Computed values

compound; space group; theory; result
LiTa3O8; Pmma; r2SCAN meta-GGA; "mh* along b 1.7 mₑ; m*h,a 16 mₑ"
HfZrCo2; Fm-3m; r2SCAN meta-GGA; "imaginary dielectric function ε2 (interband only) at 3 eV 19; imaginary dielectric function ε2 (interband only) at 5 eV 13"